Computed values

orthorhombic Sc3PdGaAl2Ge2 [Amm2] by DFT-r2SCAN (remark: metallic, and in good metals electrons carry most of the heat) -> B/G ratio 1.67, longitudinal acoustic velocity 5.96 km s⁻¹, shear-wave speed c_s 3.44 km s⁻¹, mean sound speed 3.82 km s⁻¹, Debye temp. 439 K, lower limit of lattice thermal conductivity 1.1 W/m-K
trigonal U2AsN2 [P-3m1] by DFT-r2SCAN -> interband ε_2 at 3 eV 12, interband ε_2 at 5 eV 8.2
rhombohedral KRuCl6 [R-3] by r2SCAN+rVV10 -> max. atomic-sphere spin moment m_s 1.73 μB
BiCo3O8 [C2/m] by r2SCAN+U -> avg. Bader charge (Bi) 2.45 e, avg. Bader charge (Co) 1.61 e, avg. Bader charge (O) -0.91 e
tetragonal Zn2PAt [I-42d] by r2SCAN+rVV10 -> formation enthalpy -0.3 eV atom⁻¹
rhombohedral Ti3IrTe6 [R-3] by DFT-r2SCAN -> Bader volume averaged over Ir sites 20.0 Å³, Bader volume averaged over Ti sites 11.3 Å³, Bader volume averaged over Te sites 31.8 Å³
K2U2VSe6 [C2/m] by r2SCAN+rVV10 -> abs(C_Q) for V 2.53 MHz, highest NQR transition frequency for V 0.543 MHz
tetragonal Sr4AuZn [P4/mmm] by DFT-r2SCAN -> Bader volume averaged over Sr sites 29.7 Å³, Bader volume averaged over Au sites 48.2 Å³, Bader volume averaged over Zn sites 52.4 Å³
Ca3Ag2Ge4 [C2/m] by DFT-r2SCAN -> plasma energy 3.10 eV, root mean square (RMS) electron velocity on the Fermi surface 4.25 ×10⁵ m/s, ρ_0λ product 23.3 ×10⁻¹⁶ Ω m², smallest principal plasma frequency 2.00 eV, maximum plasma frequency 3.92 eV, ρ × λ (best axis) 15.4 ×10⁻¹⁶ Ω m²
monoclinic tin(II) fluoride (SnF2) [Cc] by r2SCAN + spin-orbit coupling -> energy separation of the spin-split valence bands 1 meV, spin-splitting parameter α of the valence band 0.07 eV Å, conduction-band spin splitting Δ_c 3 meV, spin-splitting strength α in the conduction band 0.17 eV Å
monoclinic lead sulphide (PbS) [P2_1/m] by r2SCAN+rVV10 -> ΔE(VB1–VB2) 0.46 eV
tetragonal lanthanum nickel borocarbide (LaNi2B2C) [I4/mmm] by DFT-r2SCAN -> shear elastic modulus 69.6 GPa, Young's modulus 184 GPa, Poisson's ratio 0.32, mass density 6.90 g/cm^3, bulk modulus (K) 174 GPa, elastic anisotropy index Aᵁ 0.25
tetragonal FeRuO4 [I4_1md] by DFT-HSE06 -> calculated smallest valence-to-conduction band separation at the same k-point 1.53 eV
tetragonal RaHAt [P4/nmm] by r2SCAN+rVV10 -> in-plane (ab) hole effective mass 0.99 mₑ, m*_h,∥c 0.44 mₑ
orthorhombic W2CoRh5 [Amm2] by DFT-r2SCAN -> avg. Bader charge (W) 1.06 e, avg. Bader charge (Co) 0.13 e, avg. Bader charge (Rh) -0.45 e
orthorhombic Ti12TaSn3 [Pmmm] by DFT-r2SCAN -> DOS at the Fermi level (SOC included) 0.99 per eV per atom
tetragonal KIBr4 [I4/mcm] by r2SCAN+rVV10 -> formation enthalpy -0.7 eV atom⁻¹
Li2CrUSe4 [P2/m] by DFT-HSE06 -> calculated energy band gap 0.4 eV
tetragonal Sr4GeAs4 [P4_2/nmc] by DFT-HSE06 -> calculated smallest valence-to-conduction band separation at the same k-point 0.66 eV, calculated electronic band gap E_g with SOC included 0.59 eV
trigonal CoPd3Al6 [P3m1] by DFT-r2SCAN -> formation enthalpy -0.7 eV atom⁻¹
CuBSe2 [C2/m] by DFT-r2SCAN -> per-atom electron population of the occupied Cu(3d) states 9.6, occupied Cu 3d band center relative to the Fermi level -2.76 eV, per-atom electron population of the occupied B(2p) states 2.3, per-atom electron population of the occupied Se(4p) states 4.4, occupied Se 4p band center relative to the Fermi level -3.62 eV
Fr2LiHoBr6 [Fm-3m] by r2SCAN+rVV10 (remark: 4f levels left out) -> hull distance 0.0 meV per atom, mass density 5.48 g/cm^3, ΔE_f with SOC -2.070 eV atom⁻¹
rhombohedral V2GaC [R3m] by DFT-r2SCAN -> per-atom electron population of the occupied C(2p) states 3.3, occupied C 2p band center relative to the Fermi level -4.70 eV
rhombohedral Rb2MgMnCl6 [R-3m] by r2SCAN+U+rVV10 shifted to the HSE06 gap -> ordinary index n_o at 589 nm (E ⊥ c) 1.71, refractive index for 589 nm light polarised parallel to the c-axis 1.72
tetragonal La3O4Te [P4/mmm] by DFT-r2SCAN -> average volume per atom 21 Å³/atom
hexagonal Pd2InGa [P6_3/mmc] by DFT-r2SCAN -> free-carrier plasma energy without interband screening 6.00 eV, minimum unscreened plasma energy over polarizations 4.11 eV, lowest plasmon energy 12.77 eV, plasmonic quality factor −ε_1/ε_2 at 633 nm 0.10, total solar absorptance of an opaque surface 37 %, daylight transmission at 10 nm thickness 25 %
orthorhombic RhPd6Zn5 [Cmmm] by DFT-r2SCAN -> g(E_F) 0.42 per eV per atom
monoclinic Ca3Pd2Ge4 [C2/m] by DFT-r2SCAN -> interband ε_2 at 3 eV 11, interband ε_2 at 5 eV 6.0
hexagonal Ho2NiAs2 [P6_3/mmc] by DFT-r2SCAN -> small-sphere absorption in water over the 400–700 nm range 14 μm²/μm³, small-sphere absorption in water over the 700–1350 nm range 5.3 μm²/μm³
rhombohedral Ni2RuPdAl4 [R-3m] by DFT-r2SCAN -> L* value 76, a* 5, CIELAB b* (+ yellow, − blue) 14, CIELAB chroma C* 14
TiNbB4 [P6/mmm] by DFT-r2SCAN -> per-atom electron population of the occupied Ti(3d) states 2.9, occupied Ti 3d band center relative to the Fermi level -3.62 eV, per-atom electron population of the occupied Nb(4d) states 4.1, occupied Nb 4d band center relative to the Fermi level -4.48 eV, per-atom electron population of the occupied B(2p) states 2.5, occupied B 2p band center relative to the Fermi level -5.88 eV
tetragonal AgMg2GaTe4 [I-42m] by r2SCAN+rVV10 -> nearest-neighbour bond length d(Ga–Te) 2.63 Å, nearest-neighbour bond length d(Mg–Te) 2.78 Å, nearest-neighbour bond length d(Ag–Te) 2.80 Å